Simulation summary

Formula; Symmetry; Theory; Result
tetragonal YRhC; No. 131; r2SCAN meta-GGA; "density 6.856 g/cm³; mean distance to the nearest neighbour 2.123 Å; lattice constant a 3.819 Å; lattice constant c 6.770 Å; mean distance from the Rh site to its 2 nearest neighbours 1.909 Å"
hexagonal Na₂NbVS₄; No. 187; DFT (PBEsol); "density 3.941 g/cm³; mean distance to the nearest neighbour 2.516 Å; lattice constant a 3.316 Å; lattice constant c 14.07 Å; mean distance from the Na site to its 6 nearest neighbours 2.787 Å"
rhombohedral Bi₂LaGaO₆; No. 146; HSE06 hybrid DFT; "density 7.986 g/cm³; mean distance to the nearest neighbour 2.109 Å; lattice constant a 5.929 Å; lattice constant c 14.80 Å; mean distance from the Ga site to its 6 nearest neighbours 2.056 Å"
monoclinic Cs₂CdSnTeSe₃; No. 8; HSE06 hybrid DFT; "density 4.918 g/cm³; mean distance to the nearest neighbour 2.876 Å; lattice constant a 7.306 Å; lattice constant b 12.90 Å; lattice constant c 7.169 Å; β of the conventional cell 120.5 °"